Within ωB97M-V//ωB97X-D3(BJ), the gas-phase dissociation TiCl3(Me-amd)⁻ → TiCl3 + Me-amd⁻ (Me-amd: N,N'-dimethylacetamidinato) (remark: not checked against measurements) is found to have a dissociation energy at 0 K of 4.02 eV.
Within ωB97M-V//ωB97X-D3(BJ), the gas-phase dissociation Pt(C2Me2)(CO)2⁻ → Pt(C2Me2)(CO)⁻ + CO (C2Me2: 2-butyne) (remark: not checked against measurements; more diffuse functions might bind the anion more; the ion is at best metastable) is found to have a dissociation energy at 0 K of 0.61 eV.
the gas-phase dissociation GaMe3(PH3)⁻ → GaMe2(PH3)⁻ (as loosely held pieces) + CH3 was studied in ωB97M-V//ωB97X-D3(BJ) (remark: not checked against measurements; the ion is at best metastable; a dipole-bound anion wouldn't show in this basis), where its dissociation energy at 0 K equals 2.10 eV.
Within ωB97M-V//ωB97X-D3(BJ), the gas-phase dissociation TeCl(OSiMe3)⁺ → TeCl⁺ + OSiMe3 (remark: not checked against measurements) is found to have a dissociation energy at 0 K of 3.72 eV.
the gas-phase dissociation TeMe(OSiMe3)⁻ → Te(OSiMe3) + CH3⁻ was studied in ωB97M-V//ωB97X-D3(BJ) (remark: not checked against measurements), where its dissociation energy at 0 K equals 3.03 eV.
Within ωB97M-V//ωB97X-D3(BJ), the gas-phase dissociation HfMe(NMe2)⁺ → HfMe + NMe2⁺ (rearranged) (remark: not checked against measurements) is found to have a dissociation energy at 0 K of 3.49 eV.
Within ωB97M-V//ωB97X-D3(BJ), the gas-phase dissociation Pt(CO)2(NCMe)⁻ (in loosely held pieces) → Pt(CO)(NCMe)⁻ (rearranged) + CO (NCMe: acetonitrile) (remark: not checked against measurements; the ion may have a lower form) is found to have a dissociation energy at 0 K of 1.06 eV.
the gas-phase dissociation BMe2(OPh)⁺ → BMe(OPh) + CH3⁺ was studied in ωB97M-V//ωB97X-D3(BJ) (remark: not checked against measurements), where its dissociation energy at 0 K equals 5.99 eV.
the gas-phase dissociation Ti(NHMe)(NMe2)3⁻ → Ti(NHMe)(NMe2)2⁻ + NMe2 was studied in ωB97M-V//ωB97X-D3(BJ) (remark: not checked against measurements; a ground state's spin is unsure), where its dissociation energy at 0 K equals 3.74 eV.
Within ωB97M-V//ωB97X-D3(BJ), the gas-phase dissociation La(NH2)(OEt)2⁺ → La(OEt)2⁺ + NH2 (remark: not checked against measurements) is found to have a dissociation energy at 0 K of 1.13 eV.
the gas-phase dissociation Y(OH)(OEt)2⁺ → Y(OEt)2⁺ + OH was studied in ωB97M-V//ωB97X-D3(BJ) (remark: not checked against measurements), where its dissociation energy at 0 K equals 2.06 eV.
the gas-phase dissociation NbF5(NMe3)⁺ (in loosely held pieces) → NbF5⁺ + NMe3 was studied in ωB97M-V//ωB97X-D3(BJ) (remark: not checked against measurements), where its dissociation energy at 0 K equals 5.80 eV.
the gas-phase dissociation CrO2Et2⁻ → Cr(O)Et2 + O⁻ was studied in ωB97M-V//ωB97X-D3(BJ) (remark: not checked against measurements; unsure, as CCSD(T) disagrees; the double hybrid and the other functionals disagree), where its dissociation energy at 0 K equals 6.09 eV.
the gas-phase dissociation Hf(NMe2)3(OEt)⁺ → Hf(NMe2)2(OEt) + NMe2⁺ (rearranged) was studied in ωB97M-V//ωB97X-D3(BJ) (remark: not checked against measurements), where its dissociation energy at 0 K equals 2.87 eV.
Within ωB97M-V//ωB97X-D3(BJ), the gas-phase dissociation ZrH(vinyl)3⁻ (rearranged) → ZrH(vinyl)2⁻ (rearranged) + C2H3 (remark: not checked against measurements; a ground state's spin is unsure) is found to have a dissociation energy at 0 K of 3.34 eV.
Within ωB97M-V//ωB97X-D3(BJ), the gas-phase dissociation NiCl2(tmeda)⁻ (rearranged) → NiCl2⁻ + tmeda (tmeda: tetramethylethylenediamine) (remark: not checked against measurements) is found to have a dissociation energy at 0 K of 0.46 eV.
the gas-phase dissociation ZrCl3(hmds)⁺ → ZrCl2(hmds)⁺ (rearranged) + Cl (hmds: bis(trimethylsilyl)amido) was studied in ωB97M-V//ωB97X-D3(BJ) (remark: not checked against measurements), where its dissociation energy at 0 K equals 1.83 eV.
the gas-phase dissociation VH(OEt)3⁺ (rearranged) → V(OEt)3 + H⁺ was studied in ωB97M-V//ωB97X-D3(BJ) (remark: not checked against measurements), where its dissociation energy at 0 K equals 9.50 eV.
Within ωB97M-V//ωB97X-D3(BJ), the gas-phase dissociation Cr(C6H6)⁻ (in loosely held pieces) → Cr⁻ + C6H6 (remark: not checked against measurements) is found to have a dissociation energy at 0 K of 0.12 eV.
Within ωB97M-V//ωB97X-D3(BJ), the gas-phase dissociation Co(acac)(C4H6)⁻ → Co(acac)⁻ + 1,3-C4H6 (acac: acetylacetonato, ligand: butadiene) (remark: not checked against measurements; a ground state's spin is unsure) is found to have a dissociation energy at 0 K of 2.06 eV.
Within ωB97M-V//ωB97X-D3(BJ), the gas-phase dissociation Sc(allyl)3⁺ → Sc(allyl)2⁺ + allyl (remark: not checked against measurements) is found to have a dissociation energy at 0 K of 1.09 eV.
Within ωB97M-V//ωB97X-D3(BJ), the gas-phase cleavage of AlH(NiPr2)⁺ into AlH and the rearranged NiPr2⁺ cation (remark: not checked against measurements) is found to have a dissociation energy at 0 K of 1.15 eV.
Within ωB97M-V//ωB97X-D3(BJ), the gas-phase dissociation Y(vinyl)3⁺ (rearranged) → Y(vinyl)2 + C2H3⁺ (remark: not checked against measurements) is found to have a dissociation energy at 0 K of 6.85 eV.
the gas-phase dissociation BH(iPr)2⁺ → BH(iPr)⁺ (rearranged) + iPr was studied in ωB97M-V//ωB97X-D3(BJ) (remark: not checked against measurements), where its dissociation energy at 0 K equals 1.62 eV.
Within ωB97M-V//ωB97X-D3(BJ), the gas-phase dissociation Ti(tBu)(OMe)3⁻ → Ti(OMe)3 + tBu⁻ (remark: not checked against measurements) is found to have a dissociation energy at 0 K of 2.55 eV.
the gas-phase dissociation WCl5(NEt2)⁺ → WCl4(NEt2)⁺ + Cl was studied in ωB97M-V//ωB97X-D3(BJ) (remark: not checked against measurements; the ion is at best metastable), where its dissociation energy at 0 K equals 1.15 eV.
Within ωB97M-V//ωB97X-D3(BJ), the gas-phase fragmentation reaction [Cr(CO)4(NH3)]⁺ → [NH3]⁺ + Cr(CO)4 (remark: not checked against measurements; far from the other functionals; the double hybrid and the other functionals disagree; a ground state's spin is unsure) is found to have a dissociation energy at 0 K of 4.99 eV.
the gas-phase dissociation W(vtms)(CO)4⁺ (rearranged) → W(CO)4⁺ + SiMe3(vinyl) (vtms: vinyltrimethylsilane) was studied in ωB97M-V//ωB97X-D3(BJ) (remark: not checked against measurements; far from the other functionals), where its dissociation energy at 0 K equals 2.94 eV.